Simulation summary

crystal; symmetry; case; functional; remark; result
cubic GaNb4Se8; F-43m; neutral Se vacancy (4-fold site), calculated in a cell of 26 atoms; GGA-PBEsol; doubtful; density of states within about 0.4 eV of the Fermi level 0.429 states/eV per atom
trigonal Al2NP; P3m1; Cd substitutional on Al (4-fold site), ε_biaxial = -2%, strain plane (0001) in the ordered-cell basis, doping level 1/18; GGA-PBEsol; -; computed gap between filled and empty levels 0.000 eV
NaTl; Fd-3m; -; GGA-PBE; -; density of states within about 0.4 eV of the Fermi level 0.424 states/eV per atom
orthorhombic Ba3HfO9Ti2; Cmm2; P substitutional on O (next to 2 Hf), 1 out of 18; r²SCAN+D3(BJ)-ATM; doubtful: it includes the strain energy of another functional's geometry; substitution energy 8.26 eV
In3Al2PAs4; R3m; (11-20) surface, 4.2 Å film; GGA-PBE; -; "mean distance to the nearest neighbour 2.494 Å; distance between the film's outermost nuclei 2.911 Å; shortest distance between two atoms 2.308 Å"
monoclinic P2Ta(100) slab; C2/m; film thickness 15.4 Å; GGA-PBEsol; -; "mean distance to the nearest neighbour 2.419 Å; distance between the film's outermost nuclei 13.79 Å; shortest distance between two atoms 2.203 Å"
orthorhombic N3ScZr2; Immm; -; GGA-PBEsol; -; volume 11.6 Å³/atom
CoPtSi2; Pmc21; (010) surface, 17.7 Å film; GGA-PBEsol; -; computed band gap 0.00 eV